PBEsol run on ScNbB2 (space group Amm2) finished: density of states within about 0.2 eV of the Fermi level = 0.638 states/eV per atom, mean Fermi velocity = 3.213 10⁵ m/s, shear modulus (Hill average) = 156.9 GPa, Young's modulus (Hill average) = 367.4 GPa, Drude plasma energy (mean over directions) = 4.323 eV, resistivity times mean free path, ρλ (mean over directions) = 10.65 10⁻¹⁶ Ω m²
HSE06 run on Ti2MoSi6 (space group C222, No. 21) finished: density of states within about 0.2 eV of the Fermi level = 0.225 states/eV per atom